DFT results

## Y3AuZn2AlGa2 [Amm2]
DFT-LDA results
remark: doubtful: it includes the strain energy of another functional's geometry
formation enthalpy: -0.65 eV/atom

## Ga2Al3P4As [Imm2], neutral Al vacancy (site 1 of 3), 30-atom cell, from the pure elements
PBEsol+D3(BJ) results
remark: doubtful: it includes the strain energy of another functional's geometry
defect formation enthalpy ΔHf: 4.55 eV

## ZnCo5Al3Si6 [P31m], far pair
DFT (PBEsol) results
remark: doubtful
defect pairing energy (negative when pairing is favourable): 0.446 eV

## TaWMo₃ [I4mm], vanadium replacing Ta, 20% V
r2SCAN meta-GGA results
lattice parameter along the a axis: 3.165 Å
c: 15.89 Å
average of the 8 shortest interatomic distances from the doping site: 2.748 Å
volumetric strain based on volume per atom: -1.084 %

## Y₃Sc₄N₇ [R3̄m], neutral Sc_Y center (site 2 of 2), 42-atom cell
r2SCAN meta-GGA results
average displacement of first-nearest-neighbor atoms away from the defect site: -0.067 Å
largest host-atom relaxation distance: 0.068 Å

## glaserite K₃NaS₂O₈, neutral Hᵢ center, 28-atom cell
HSE06@PBE results
M_tot per cell: 1 μB
highest spin moment of any atom: 0.236 μB

## Sr₃Al₂SnO₉ [P3̄m1]
HSE06 hybrid DFT results
elastic stiffness constant C44: 85.27 GPa
Poisson's ratio (Voigt–Reuss–Hill average): 0.277

## NiAgCu₂ [P4/mmm], neutral Va_Cu center, 32-atom cell
DFT (PBEsol) results
density of electronic states g(E) within roughly 0.4 eV on either side of the Fermi level: 0.800 states/eV per atom

## Mn4Al13Si4 [I-4m2], Fe substituting for Mn, 1 in 8
DFT (PBEsol) results
substitution energy: 0.03 eV

## Ba₂Sc₂CuAgSe₆ [Pm]
PET-OMat-S+D3(BJ) (machine-learned potential) results
compression modulus: 48 GPa

## SrMnSb₂ [P4/nmm], Cd_Sb center (8-fold site), 1 in 16
r2SCAN meta-GGA results
remark: not the ground state
lattice parameter along the a axis: 4.419 Å
c: 11.82 Å
average of the 8 shortest interatomic distances from the doping site: 3.301 Å
volumetric strain based on volume per atom: -0.163 %

## Ag₇Cu₂ [R3̄], (101̄1) surface plane, 8.3 Å film
PET-OMat-S (machine-learned potential) results
surface energy: 0.92 J m-2

## TaPtTe₅ [P2₁/m], neutral Va_Te center (2-fold site), 28-atom cell, from the pure elements
DFT-LDA results
remark: doubtful: it includes the strain energy of another functional's geometry
defect formation enthalpy ΔHf: 2.10 eV

## TaMo₂S₆ [Cm]
MACE-MPA-0 (machine-learned potential) results
remark: doubtful: it includes the strain energy of another functional's geometry
formation enthalpy: -0.92 eV/atom

## K₂Ag₂TiSe₄ [C222], Sr_K center, 1 in 8
HSE06 hybrid DFT results
computed max. energy gap near EF: 1.286 eV
computed energy of the lowest unoccupied state relative to the highest occupied state: 0.493 eV
M_tot per cell: 1 μB
highest spin moment of any atom: 0.427 μB

## Na3B20 [Cmmm]
DFT (PBEsol) results
density of electronic states g(E) within roughly 0.4 eV on either side of the Fermi level: 0.094 states/eV per atom

## Pb₇SeTe₆ [I4/mmm], neutral Pb_Te center (site 2 of 3), 28-atom cell
HSE06 hybrid DFT results
computed energy of the lowest unoccupied state relative to the highest occupied state: 0.000 eV

## V2TiGa2 [P4/mbm]
PET-MAD-S 1.6 (machine-learned potential) results
formation enthalpy: -0.29 eV/atom

## Ti₇WC₆N₂ [Pm], Hf_Ti center (site 1 of 7), 1 in 14
r2SCAN meta-GGA results
density of electronic states g(E) within roughly 0.4 eV on either side of the Fermi level: 0.298 states/eV per atom

## La₂Pd₃AgGe₄ [C222], Ga_Ge center (site 1 of 3), 1 in 12
DFT (PBEsol) results
density of electronic states g(E) within roughly 0.4 eV on either side of the Fermi level: 0.490 states/eV per atom

## Ca₂RhF₈ [C2/m], (100) surface plane, 9.0 Å film
HSE06 hybrid DFT results
E_vac − E_CBM: 5.00 eV

## orthorhombic bismuth metasilicate [Cmc2₁], Sb_Bi center, 1 in 8
HSE06 hybrid DFT results
computed max. energy gap near EF: 3.823 eV
computed energy of the lowest unoccupied state relative to the highest occupied state: 3.823 eV

## Ba₄N₂HBr [R3̄m], (112̄0) surface plane, 4.0 Å film
DFT (PBEsol) results
E_vac − E_CBM: 1.12 eV

## InGa3Al2N6 [P31m], C substituting for N (next to 1 Al and 3 Ga), 1 in 18
mTASK results
M_tot per cell: 1 μB
highest spin moment of any atom: 0.273 μB

## PbGe₂Br₆, neutral Va_Br center (next to 3 Ge) in a sheet, 27-atom cell
HSE06 hybrid DFT results
ionisation energy: 5.01 eV

## NbMnAu2 [P4/mmm], neutral H interstitial, 32-atom cell
DFT (PBEsol) results
density of electronic states g(E) within roughly 0.4 eV on either side of the Fermi level: 0.715 states/eV per atom
M_tot per cell: 0.000 μB
highest spin moment of any atom: 3.759 μB

## Hf5BN4 [I4/m]
SCAN results
density of electronic states g(E) within roughly 0.4 eV on either side of the Fermi level: 0.238 states/eV per atom

## CdZnSeTe [Pmn2₁], Ga_Zn center, 1 in 8
PET-OMAD-S (machine-learned potential) results
substitution energy: 0.55 eV

## MnCrAlO₄ spinel [Imma]
r2SCAN+rVV10 results
highest spin moment of any atom: 4.133 μB

## Ca₃Ag₂Al₇ [R3̄m], Cd_Ag center, 1 in 8
AM05 results
density of electronic states g(E) within roughly 0.4 eV on either side of the Fermi level: 0.390 states/eV per atom

## ZrRh3Ge2 [P63/mmc], (10-10) surface, 7.3 Å film
r2SCAN+SOC results
density of electronic states g(E) within roughly 0.2 eV on either side of the Fermi level: 0.624 states/eV per atom

## BiGaO₃ [P2₁/c], neutral Va_Ga center, 40-atom cell
DFT (PBEsol) results
M_tot per cell: 1 μB
highest spin moment of any atom: 0.173 μB